Simulation summary

Zr2ZnC (Cmcm), (001) surface, 6.8 Å film by r²SCAN => work function 3.84 eV